Simulation summary

formula & symmetry & system & functional & remark & result \\
\hline
ordered Cd$_{0.5}$Zn$_{0.5}$S$_{0.5}$Se$_{0.5}$ & R3m & [1$\bar{1}$00], [0001] shear strain component = +2.25% & r2SCAN & - & hole mass (harmonic mean over directions) 0.374 m_e; energy relative to the unstrained cell 0.632 meV/atom; shear stress 0.384 GPa \\
C20H12F2N4O4 & C2/c & - & r²SCAN+D3(BJ) & doubtful & hole mass (harmonic mean over directions) 9.224 m_e \\
wurtzite BeO & P63mc & - & r2SCAN & - & hole mass (harmonic mean over directions) 0.994 m_e \\
vacancy-ordered double perovskite Rb$_{2}$SeBr$_{6}$ & - & +2.4% [111] uniaxial strain, lateral dimensions fixed & LDA & doubtful & hole mass (harmonic mean over directions) 1.217 m_e \\